| Formula | Symmetry | Case | Functional | Remark | E_f [eV] |
|---|---|---|---|---|---|
| InAlPSb | Cm | neutral P vacancy (site 1 of 4), 32-atom cell, from the pure elements | LDA | doubtful: it includes the strain energy of another functional's geometry | 2.28 |
| ordered Sr2PCl0.5Br0.5 | P2/m | neutral phosphorus vacancy (site 2 of 2), 32-atom cell, chemical potentials of the pure elements | GGA-PBEsol | - | 3.57 |
| CoNbAs | Pnma | neutral cobalt on the niobium site, 24-atom cell, chemical potentials of the pure elements | GGA-PBEsol | - | 1.69 |
| ordered In0.25Al0.75P0.25As0.75 | P3m1 | neutral arsenic vacancy (site 2 of 3), 32-atom cell, chemical potentials of the pure elements | SCAN+rVV10 | doubtful: it includes the strain energy of another functional's geometry | 4.32 |